First-principles data

r2SCAN+rVV10 predicts that GdTeCl (space group P4/nmm) has an electron density-of-states effective mass of 0.49 m0, an effective density of states for electrons at room temperature of 8.7e+18 cm^-3, an energy separation to the next conduction band of the same spin of 0.47 eV, a hole mass of 0.51 m0, a hole density-of-states effective mass of 1.2 m0 and an effective density of states in the valence band at room temperature of 3.3e+19 cm^-3. r2SCAN predicts that PdGa5 (space group P21/m) has a mean atoms-in-molecules (AIM) basin volume for Pd of 19.2 Å³ and a mean atoms-in-molecules (AIM) basin volume for Ga of 17.5 Å³. r2SCAN predicts that Ca5Mg4In4 (space group I4/m) has a stiffness coefficient c11 of 43.2 GPa, a stiffness coefficient c12 of 30.2 GPa, a stiffness coefficient c13 of 32.4 GPa, a stiffness coefficient c33 of 46.6 GPa, a stiffness coefficient c44 of 27.4 GPa and a stiffness coefficient c66 of 22.2 GPa. HSE06 gives CoSn(PO4)2 (space group P2_1/m) a largest sphere-integrated Co moment magnitude of 2.61 μ_B. r2SCAN predicts that CaPdO(AsO4) (space group P-1) has an E_form of -1.65 eV atom⁻¹. r2SCAN+U predicts that delafossite CuFeO2 (space group R-3m) has an electric field gradient (EFG) V_zz at oxygen nuclei of 3.05 ×10²¹ V/m², an asymmetry parameter of the electric field gradient at O of 0.02, an absolute value of eQV_zz/h at the oxygen nucleus of 1.89 MHz and a highest pure quadrupole resonance frequency of oxygen of 0.566 MHz. HSE06 gives CeSc(BO3)2 (space group R-3) a largest sphere-integrated Ce moment magnitude of 0.95 μ_B. r2SCAN gives Ca2Pd2P (space group C2/c) a mean atoms-in-molecules (AIM) basin volume for Ca of 13.6 Å³, a mean atoms-in-molecules (AIM) basin volume for Pd of 23.7 Å³ and a mean atoms-in-molecules (AIM) basin volume for P of 24.4 Å³. r2SCAN+U predicts that Sr2CoPoO6 (space group P2_1/c) has a separation of the two highest valence bands in the VBM spin channel of 0.01 eV. r2SCAN predicts that La3YGe2 (space group Immm) has a La-5d N(E_F) per eV per La atom of 0.72, a La-4f N(E_F) per eV per La atom of 0.082, an Y-4d N(E_F) per eV per Y atom of 1.04, a Ge-4s N(E_F) per eV per Ge atom of 0.010 and a Ge-4p N(E_F) per eV per Ge atom of 0.17. r2SCAN gives NbFeRuAl (space group F-43m) a K/μ of 1.73, a longitudinal sound velocity v_L of 7.04 km s⁻¹, a sound velocity v_T (shear mode) of 4.02 km s⁻¹, a v_m of 4.47 km s⁻¹, a Debye temperature (Θ_D) of 556 K and a minimum lattice thermal conductivity of 1.5 W/(m·K). r2SCAN gives MgIn5Sn4 (space group P4/mmm) an occupation n_5p per Sn atom of 2.4 and a centre of gravity of the occupied Sn 5p states with respect to the Fermi energy of -3.07 eV. r2SCAN gives La3Rh4Sb4 (space group Immm) an average interband ε₂ between 800 and 2500 nm of 22. r2SCAN predicts that SrRhV2O8 (space group P-3m1) has an imaginary part of the dielectric constant due to interband transitions at 3 eV of 0.59 and an imaginary part of the dielectric constant due to interband transitions at 5 eV of 5.6. r2SCAN predicts that Mg3PdPt2Ga3 (space group P-62m) has a shear modulus μ of 36.4 GPa, a Young's modulus E of 97.3 GPa, a negative ratio of transverse to axial strain of 0.34, a density ρ of 8.80 g/cm3, a B of 84.1 GPa and a Ranganathan–Ostoja-Starzewski anisotropy index of 3.3. r2SCAN predicts that CaLaAgSi3 (space group Fmmm) has a stiffness coefficient c11 of 180 GPa, a stiffness coefficient c12 of 37.0 GPa, a stiffness coefficient c13 of 55.5 GPa, a stiffness coefficient c22 of 113 GPa, a stiffness coefficient c23 of 35.4 GPa and a stiffness coefficient c33 of 175 GPa.